| compound | symmetry | system | theory | remark | result |
|---|---|---|---|---|---|
| AlN | P6$_3$mc | ordered alloy with Mg on 1 of 8 Al sites, wurtzite phase, neutral Al$_7$MgN$_8$ cell with P3m1 symmetry, under uniaxial tensile stress in the [0001] direction | DFT-r2SCAN | on a k-mesh that may miss the band edges | calculated E$_g$ at a tensile strain of 12.5% (highest filled to lowest empty state, 0 if the impurity supplies carriers) 0.00 eV; calculated E$_g$ at a tensile strain of 14.2% (highest filled to lowest empty state, 0 if the impurity supplies carriers) 0.00 eV; calculated E$_g$ at a tensile strain of 14.7% (highest filled to lowest empty state, 0 if the impurity supplies carriers) 0.00 eV; calculated E$_g$ at a tensile strain of 15% (highest filled to lowest empty state, 0 if the impurity supplies carriers) 0.00 eV; calculated E$_g$ at a tensile strain of 15.3% (highest filled to lowest empty state, 0 if the impurity supplies carriers) 0.00 eV |
| HfO2 | P21/c | baddeleyite structure, axes a < b < c, β = 100°, in tension along [001], other stresses relaxed | HSE06 on r2SCAN geometries | on a coarse k-mesh that may miss the band edges | band gap at the r2SCAN maximum stress 5.92 eV |
| Σ19 (532)[-111] symmetric tilt grain boundary in rock-salt MgO | - | - | DFT-r2SCAN | from thin grains and few k-points, so it can be tenths of an eV off | calculated bandgap 3.83 eV |
| Σ13 (320)[001] symmetric tilt grain boundary in diamond-cubic Si | - | - | DFT-HSE06 | from thin grains and few k-points, so it can be tenths of an eV off | calculated bandgap 1.14 eV; topmost occupied level with respect to the bulk VBM 0.04 eV; lowest empty level relative to the bottom of the bulk conduction band 0.05 eV |
| cubic Ge | Fd$\bar{3}$m | uniaxial strain ε$_{zz}$, z ⊥ (111), ε$_{xx}$ = ε$_{yy}$ = ε$_{xy}$ = 0 | HSE06 on r2SCAN geometries | on a coarse k-mesh that may miss the band edges | band gap at the r2SCAN maximum stress 0.00 eV |
| GaN | P63mc | wurtzite structure, in compression along [0001], other stresses relaxed | HSE06 on r2SCAN geometries | on a coarse k-mesh that may miss the band edges | band gap at the r2SCAN maximum stress 3.24 eV |
| free-standing monolayer BiOCl | - | - | dielectric-dependent range-separated hybrid r2SCAN | - | calculated bandgap 4.93 eV |
| cubic C | Fd$\bar{3}$m | cleavage on the (110) plane, cleaved between atomic layers spaced 1.26 Å apart | DFT-r2SCAN | on a k-mesh that may miss the band edges | calculated band gap at a rigid opening of 0.15 Å 4.22 eV; calculated band gap at a rigid opening of 0.3 Å 3.74 eV; calculated band gap at a rigid opening of 0.45 Å 2.73 eV; calculated band gap at a rigid opening of 0.53 Å 2.20 eV; calculated band gap at a rigid opening of 0.6 Å 1.74 eV; calculated band gap at a rigid opening of 0.8 Å 0.54 eV |
| free-standing monolayer GaSe | - | - | r2SCAN+rVV10 with spin–orbit coupling | - | calculated bandgap 2.57 eV |
| free-standing monolayer arsenene (buckled honeycomb) | - | - | G₀W₀@r2SCAN | - | calculated bandgap 3.05 eV |
| rhombohedral LiTaO$_3$ | R3c | LiNbO$_3$-type, (01$\bar{1}$2)[01$\bar{1}$$\bar{1}$] shear, other stress components relaxed | DFT-r2SCAN | on a k-mesh that may miss the band edges | calculated band-gap energy under 14% shear deformation 3.99 eV; calculated band-gap energy under 14.9% shear deformation 3.93 eV; calculated band-gap energy under 15.8% shear deformation 3.79 eV |
| rhombohedral Al$_2$O$_3$ | R$\bar{3}$c | corundum structure, (0001)[1$\bar{1}$00] shear, all other stress components relaxed | DFT-r2SCAN | on a coarse k-mesh that may miss the band edges | band gap at the r2SCAN maximum stress 6.22 eV |
| PbTe | Fm-3m | cleavage on the (110) plane, cut between atomic planes 2.31 Å apart, with Pb and Te outermost on both sides | DFT-r2SCAN | on a k-mesh that may miss the band edges | calculated band gap at a rigid opening of 1.05 Å 0.84 eV; calculated band gap at a rigid opening of 1.4 Å 0.74 eV; calculated band gap at a rigid opening of 1.9 Å 0.65 eV; calculated band gap at a rigid opening of 2.6 Å 0.59 eV; calculated band gap at a rigid opening of 3.6 Å 0.57 eV |
| ($\bar{1}$12) twin grain boundary in monoclinic ZrO$_2$ | - | - | DFT-HSE06 | from thin grains and few k-points, so it can be tenths of an eV off; the two grains' band edges are offset, which narrows the gap; a lower structure may exist; may depend on the cell's size | calculated bandgap 5.10 eV; topmost occupied level with respect to the bulk VBM 0.13 eV; lowest empty level relative to the bottom of the bulk conduction band 0.01 eV |
| free-standing monolayer 1T-SnSe2 | - | - | DFT-HSE06 | - | calculated bandgap 1.52 eV |
| cubic GaAs | F$\bar{4}$3m | under [100] uniaxial tensile stress | HSE06 on r2SCAN geometries | on a coarse k-mesh that may miss the band edges | band gap at the r2SCAN maximum stress 0.00 eV |